C20H26O16Zn2 (P-1, No. 2)
functional: r²SCAN+rVV10
Zn 3d electron count per atom (filled states): 10
barycentre of the filled part of the Zn 3d band referenced to the valence band edge E_v: -4.51 eV
H 1s electron count per atom (filled states): 0.5
barycentre of the filled part of the H 1s band referenced to the valence band edge E_v: -6.11 eV
C 2p electron count per atom (filled states): 2.6
barycentre of the filled part of the C 2p band referenced to the valence band edge E_v: -5.07 eV

AlAuLi (P63/mmc, No. 194)
functional: r2SCAN meta-GGA
Au 5d electron count per atom (filled states): 9.6
mean energy of the filled gold 5d states measured from the Fermi level: -5.51 eV
Al 3p electron count per atom (filled states): 2.5
mean energy of the filled aluminum 3p states measured from the Fermi level: -3.38 eV

Al4Ni2Ca (Pnma, No. 62)
functional: r2SCAN meta-GGA
Ni 3d electron count per atom (filled states): 9.0
mean energy of the filled nickel 3d states measured from the Fermi level: -2.04 eV
Al 3p electron count per atom (filled states): 2.3
mean energy of the filled aluminum 3p states measured from the Fermi level: -3.14 eV

MoNaF4 (P21/c, No. 14)
functional: r²SCAN+U
Mo 4d electron count per atom (filled states): 3.8
barycentre of the filled part of the Mo 4d band referenced to the valence band edge E_v: -2.54 eV
F 2p electron count per atom (filled states): 5.7
barycentre of the filled part of the F 2p band referenced to the valence band edge E_v: -4.39 eV

GaPd4Sc2Y (R-3m, No. 166)
functional: r2SCAN meta-GGA
Ga 4s electron count per atom (filled states): 1.2
mean energy of the filled gallium 4s states measured from the Fermi level: -6.88 eV
Ga 4p electron count per atom (filled states): 2.5
mean energy of the filled gallium 4p states measured from the Fermi level: -3.19 eV

In5CoTm (P4/mmm, No. 123)
functional: r2SCAN meta-GGA
In 5p electron count per atom (filled states): 2.0
mean energy of the filled indium 5p states measured from the Fermi level: -3.52 eV

C16H21NOTi (P-1)
functional: r²SCAN+rVV10
C 2p electron count per atom (filled states): 2.9
barycentre of the filled part of the C 2p band referenced to the valence band edge E_v: -5.10 eV
O 2p electron count per atom (filled states): 4.1
barycentre of the filled part of the O 2p band referenced to the valence band edge E_v: -6.14 eV

Nd(HSeO3)(SeO3)·2H2O (P212121)
functional: r²SCAN+rVV10
Nd 5d electron count per atom (filled states): 1.1
barycentre of the filled part of the Nd 5d band referenced to the valence band edge E_v: -3.03 eV
H 1s electron count per atom (filled states): 0.4
barycentre of the filled part of the H 1s band referenced to the valence band edge E_v: -6.38 eV
Se 4p electron count per atom (filled states): 2.1
barycentre of the filled part of the Se 4p band referenced to the valence band edge E_v: -4.46 eV